Simulation summary

the reaction EtCpH* → (EtCp)* + H* on Ni/Si-terminated NiSi(010) (axes b < a < c) (EtCpH: 1-ethylcyclopentadiene) was studied in harmonic transition-state theory on RPBE//rev-vdW-DF2, where its log10 of the forward rate constant in s⁻¹ (200 °C) equals 5.2, its log10 of the forward rate constant in s⁻¹ (300 °C) equals 6.7, its log10 of the forward rate constant in s⁻¹ (400 °C) equals 7.7, its log10 of the backward rate constant in s⁻¹ (300 °C, per site at unit coverages) equals 6.7 and its log10 of the reaction probability per collision from the gas (300 °C) equals -5.5.
Within HSE06 ΔSCF on r2SCAN+rVV10 geometries, a C atom (bonded to 3 H and O; one of 5 alike) of gaseous pentamethoxotantalum (Ta(OMe)5) (isolated molecule) (remark: its lab check passed, but lacked some of these elements) is found to have a core-level C 1s binding energy (from the vacuum level, calibrated to one measured line) of 291.86 eV and a core-level C 1s binding-energy shift (relative to C bonded to 4 H in gaseous CH4) of 1.02 eV.
Within PBE0-D3(BJ)//ωB97X-D3(BJ), the gas-phase reaction HfCl4 + SiF(OSiH3)3 → HfCl3F + SiCl(OSiH3)3 (second reactant: a molecular model of a fluoride; surface modeled: silica) (remark: not checked against measurements) is found to have a reaction enthalpy at 298 K of 28.2 kJ/mol.
Within transition-state theory on optB88-vdW//r2SCAN+rVV10, tricarbonyl(1,3-cyclohexadiene)ruthenium adsorbed on bare Mo(110) (1.12 nm² cell) (remark: not checked against measurements) is found to have a Arrhenius activation energy of molecular desorption (250 °C) of 4.87 eV, a log10 of the rate constant of molecular desorption in s⁻¹ (150 °C) of -36.6, a log10 of the rate constant of molecular desorption in s⁻¹ (250 °C) of -25.5, a log10 of the rate constant of molecular desorption in s⁻¹ (350 °C) of -18.0 and a log10 of the rate constant of molecular desorption in s⁻¹ (450 °C) of -12.6.
the gas-phase dissociation Ge(CH2SiMe3)Cl3⁻ → GeCl3 + CH2SiMe3⁻ was studied in ωB97M-V//ωB97X-D3(BJ) (remark: not checked against measurements), where its dissociation energy at 0 K equals 3.86 eV.
H at the O position in MgO (q = +1, defect density 1×10²⁰ cm⁻³, without phonon-carrier scattering) was studied in HSE06 (partly with r2SCAN force constants) + T-matrix and Boltzmann transport (remark: the same calculation in r2SCAN missed its lab check on dopants that give free carriers; the defect's scattering is probably a little low), where its lattice thermal conductivity at 300 K (free paths limited by boundaries to 20 nm) equals 18.2 W/(m K), its lattice thermal conductivity at 300 K (free paths limited by boundaries to 100 nm) equals 29.6 W/(m K) and its lattice thermal conductivity at 300 K (free paths limited by boundaries to 1000 nm) equals 40.5 W/(m K).
Within HSE06 on r2SCAN geometries, an O atom (neighbours Ga at 1.84 Å (which has 4 O), Ga at 1.84 Å (3 O), In at 2.19 Å (6 O); 2.59 Å from the defect) at an O vacancy (charge +1; the missing O was bonded to 3 Ga; nearest metals Ga at 1.7 Å, Ga at 1.8 Å, Ga at 2.3 Å, Ga at 2.7 Å and Ga at 3.4 Å) in a-InGaO (In:Ga = 1:5) (remark: not checked against measurements; a learned potential made the glass; the structure isn't a minimum in HSE06; this form is never the stable one in HSE06) is found to have an isotropic ¹⁷O hyperfine coupling of -48.5 MHz, a principal ¹⁷O hyperfine value (smallest in size) of -36.5 MHz, a principal ¹⁷O hyperfine value (middle in size) of -37.0 MHz and a principal ¹⁷O hyperfine value (largest in size) of -71.9 MHz.
Within r²SCAN, one Ar atom captured by the Al monovacancy in CuAl₂ (I4/mcm, #140) (argon with 11 Al and 4 Cu in its coordination shell) is found to have a vibrational energy ħω of Ar in the fixed host (lowest of three modes) of 20 meV, a vibrational energy ħω of Ar in the fixed host (middle of three modes) of 25 meV and a vibrational energy ħω of Ar in the fixed host (highest of three modes) of 26 meV.
Within HSE06 ΔSCF on r2SCAN geometries, an O atom (neighbours Ga at 1.91 Å (which has 3 O), Zn at 2.02 Å (4 O), Zn at 2.07 Å (4 O), Zn at 2.08 Å (4 O); 2.74 Å from the defect) at an O vacancy (charge 0; the missing O was bonded to 2 Ga and 1 Zn; nearest metals Ga at 1.4 Å, Ga at 1.5 Å, Zn at 2.8 Å, In at 2.9 Å and In at 3.4 Å) in am-InGaZnO₄ (remark: not checked against measurements; a learned potential made the glass; includes a lasting rearrangement of the glass) is found to have a core-level O 1s binding-energy shift (relative to its element's mean in the defect-free film) of -0.39 eV.
Within HSE06 + Boltzmann transport with a constant mean free path, BaAu₂Sb₂ (P2₁/m, #11) (after r2SCAN structural relaxation, unit cell with b < a < c) (remark: the same calculation in r2SCAN missed its lab check; without dispersion, so weakly bound layers or chains may lie too far apart; so anisotropic that a polycrystal's value can lie far from the mean) is found to have an apparent carrier density from the size of the mean Hall coefficient at 295 K of 1.63 ×10²² cm⁻³ and a Hall mobility at 295 K per nm of mean free path of 1.63 cm²/(V s).
Within r²SCAN, the C-Mg pair (C(Al)–Mg(Al)) in alpha-Al₂O₃ (R-3c, #167) (charge 0, C1 symmetry, local vibrational mode: the highest of 3, mainly a stretch of O-C) is found to have a share of the mode's kinetic energy (on the defect's C) of 0.74, a share of the mode's kinetic energy (on an O 1.27 Å from the defect's C) of 0.19, a share of the mode's kinetic energy (on an O 1.30 Å from the defect's C) of 0.04 and an angle of the motion from the c axis (for the defect's C) of 88 degrees.
Within HSE, the Ag-H pair (Ag(Si)–Hᵢ) in Si (charge +1, spin 1/2, about C1 symmetry, nucleus: Si with 4 Si at 2.35 to 2.36 Å, 3.75 Å from the atom with the most spin) (remark: the isotropic part lacks core polarization) is found to have a principal ²⁹Si hyperfine value (smallest in size) of -14.0 MHz, a principal ²⁹Si hyperfine value (middle in size) of -14.6 MHz and a principal ²⁹Si hyperfine value (largest in size) of -29.3 MHz.
the reactant complex of the gas-phase abstraction Ru(CH2CHCHCH2)(PhEt) + CH3 → Ru(cyclo[C(CH2CH2)CHCHCHCHCH])(CH2CHCHCH2) + CH4 (doublet; PhEt: ethylbenzene) was studied in ωB97M-V//ωB97X-D3(BJ) (remark: not checked against measurements), where its enthalpy at 298 K relative to the separated reactants equals -3.5 kJ/mol.
Ca- and Mo-codoped o-HfO₂ (Pca2₁), Ca at 6.25% and Mo at 6.25% of the cation sublattice (stress-free, one Hf₂₈Ca₂Mo₂O₆₄ SQS, homogeneous ferroelectric reversal, oxygen shifting across the cation planes via the Pbcm phase) was studied in r2SCAN+rVV10, where its mean travel of the anions relative to the cations equals 0.699 Å and its effective charge of an anion over its travel equals -2.02 e.
Within PBE0-D3(BJ)//ωB97X-D3(BJ), the gas-phase dissociative electron attachment e⁻ + Ru(EtCp)(dmpd) → Ru(dmpd) + EtCp⁻ (dmpd: 2,4-dimethylpentadienyl) (remark: not checked against measurements) is found to have a thermochemical threshold energy at 0 K of 3.65 eV.
the gas-phase dissociative ionization e⁻ + CoEt(CO)3 → Co(CO)3 + C2H5⁺ + 2 e⁻ was studied in ωB97M-V//ωB97X-D3(BJ) (remark: not checked against measurements; the double hybrid and the other functionals disagree), where its thermochemical threshold energy at 0 K equals 9.67 eV.